Computed values

1. ZrTiS2Se2 (space group P3m1, No. 156), As dopant on a Se site (As_{Se}) (next to 3 Ti), 12.5% As doping: PBE0 (remark: doubtful) net spin moment of the cell 0.500 μB, largest spin moment on one atom 0.037 μB
2. chalcopyrite MgGeAs2: GGA-PBEsol volume 24.7 Å³/atom
3. NaAg3I4 (space group P-43m, No. 215): GGA-PBE electron effective mass 0.23 m_e
4. C (space group Fd-3m, No. 227), neutral C self-interstitial (C_{i}), 54 atoms per supercell: GGA-PBE largest shift of a host atom 0.633 Å
5. CaSn3Se2S2 (space group P4/mmm, No. 123): MACE-MPA-0+D3(BJ) (machine-learned potential) bulk modulus 56 GPa
6. HfTi2N3 (space group P-3m1, No. 164): r²SCAN density of states within about 0.4 eV of the Fermi level 0.359 states/eV per atom
7. ordered Ga0.5Al0.5N (space group P3m1, No. 156), C dopant on a N site (C_{N}) (next to 1 Al and 3 Ga), 1 out of 18: GGA-PBE (remark: doubtful: the moment doesn't fit the electron count, so bands are partly filled on this k-mesh) net spin moment of the cell 0.783 μB, largest spin moment on one atom 0.113 μB
8. Mg4SSeTe2 (space group Pm, No. 6): PET-OMat-S (machine-learned potential) volume 29.4 Å³/atom
9. Hf5ZrN6 (10-10) surface (space group P-62m, No. 189), 4.7 Å thick: GGA-PBE theoretical band gap 0.00 eV
10. Hf2TiSnS8 (space group P2/m), sheet, 1 layer: HSE theoretical band gap 1.33 eV
11. Mo2Ga5 (100) surface (space group P4/mbm, No. 127), 13.7 Å thick: GGA-PBE work function 4.47 eV
12. Ge2SeTe (space group P21/m): revTPSS (remark: doubtful: it includes the strain energy of another functional's geometry) formation energy -0.16 eV/atom